Calculated properties

* W4Nb2TaHf (space group C2/m): PET-OMat-S (machine-learned potential) min. optical phonon freq. at Γ (imag. as negative) 114.3 cm⁻¹
* Pt3Au2Ga2 (space group R-3m): DFT-HSE06 min. optical phonon freq. at Γ (imag. as negative) 63.08 cm⁻¹
* KSbBr4 (space group C2/m): rev-vdW-DF2 min. optical phonon freq. at Γ (imag. as negative) -25.69 cm⁻¹
* ZnRu4Ta3 (space group R-3m): DFT-PBEsol min. optical phonon freq. at Γ (imag. as negative) 105.7 cm⁻¹
* Al2ZnSe2S2 (space group P-4): PET-OMat-S (machine-learned potential) min. optical phonon freq. at Γ (imag. as negative) 68.81 cm⁻¹
* Ti4MoRu3 (space group P4/mmm): PET-OMat-S (machine-learned potential) min. optical phonon freq. at Γ (imag. as negative) 72.28 cm⁻¹
* BaSiN2 (space group I-42d): PBEsol+D3(BJ) min. optical phonon freq. at Γ (imag. as negative) 87.74 cm⁻¹
* Cu3RuNb2 (space group P63/mmc): DFT-HSE06 min. optical phonon freq. at Γ (imag. as negative) 73.23 cm⁻¹
* SnGa2Sr3Ge (space group Imm2): PET-OMat-S (machine-learned potential) min. optical phonon freq. at Γ (imag. as negative) 36.88 cm⁻¹
* Ti4MoGeSi2 (space group Imm2): DFT-PBEsol min. optical phonon freq. at Γ (imag. as negative) 45.41 cm⁻¹
* wurtzite CdS (space group P63mc), +1% equibiaxial strain in (10-10): DFT-PBEsol min. optical phonon freq. at Γ (imag. as negative) 43.60 cm⁻¹
* NiMn3Y2Si4 (space group P-4m2): DFT-PBEsol min. optical phonon freq. at Γ (imag. as negative) 127.9 cm⁻¹
* Au8Pd3 (space group C2/m): EAM (force field) min. optical phonon freq. at Γ (imag. as negative) 40.88 cm⁻¹
* ZnCl2, 2D form, biaxial in-plane strain ε = -0.75%: DFT-r2SCAN min. optical phonon freq. at Γ (imag. as negative) 119.4 cm⁻¹
* WMoNb2S8 (space group Pmm2): rVV10 min. optical phonon freq. at Γ (imag. as negative) 22.81 cm⁻¹
* Ni2PtCo2Cu3 (space group Fmmm): EAM (force field) min. optical phonon freq. at Γ (imag. as negative) 92.90 cm⁻¹
* C12H14MnN4O14 (space group P-1): rVV10 min. optical phonon freq. at Γ (imag. as negative) 53.61 cm⁻¹
* Cu9IrAg2Ni3 (space group Cm): PET-OMat-S (machine-learned potential) min. optical phonon freq. at Γ (imag. as negative) 60.68 cm⁻¹
* Sn2NbS6, sheet: MACE-MPA-0 (machine-learned potential) min. optical phonon freq. at Γ (imag. as negative) -112.4 cm⁻¹
* PbGeBr4 (space group C2/m): rVV10 min. optical phonon freq. at Γ (imag. as negative) -39.37 cm⁻¹
* TiAl7 (space group Fm-3m): PET-OMat-S (machine-learned potential) min. optical phonon freq. at Γ (imag. as negative) 137.9 cm⁻¹
* H4PbNCl3 (space group R3): rev-vdW-DF2 min. optical phonon freq. at Γ (imag. as negative) 61.66 cm⁻¹
* Sr2PbTiO6 (space group P4mm): MACE-MPA-0 (machine-learned potential) (remark: doubtful: it relaxed to a cell whose proportions differ from the given one's by over 8%) min. optical phonon freq. at Γ (imag. as negative) 46.88 cm⁻¹
* Ti5Rh3 (space group Im-3m): HSE12s min. optical phonon freq. at Γ (imag. as negative) 128.9 cm⁻¹
* Pd4NiCo (space group Amm2): PET-OMat-S (machine-learned potential) min. optical phonon freq. at Γ (imag. as negative) 50.56 cm⁻¹
* Cd6SnSSe6 (space group R3m): DFT-PBEsol min. optical phonon freq. at Γ (imag. as negative) 30.79 cm⁻¹
* Cd3Hg3Se2Te4 (space group Cm): MACE-MPA-0 (machine-learned potential) min. optical phonon freq. at Γ (imag. as negative) 23.02 cm⁻¹
* CuNi2Rh3 (space group P3m1): PET-OMat-S (machine-learned potential) min. optical phonon freq. at Γ (imag. as negative) 58.66 cm⁻¹
* CoHf2 (space group I4/mcm): SevenNet-0 (machine-learned potential) min. optical phonon freq. at Γ (imag. as negative) 51.27 cm⁻¹
* BiScIn (space group P4/nmm): vdW-DF2 min. optical phonon freq. at Γ (imag. as negative) 32.91 cm⁻¹
* Cu6LuS8 (space group Fm-3m): SevenNet-l3i5 (machine-learned potential) min. optical phonon freq. at Γ (imag. as negative) 22.68 cm⁻¹
* In2AgLiSe4 (space group I-4): DFT-PBEsol min. optical phonon freq. at Γ (imag. as negative) 38.46 cm⁻¹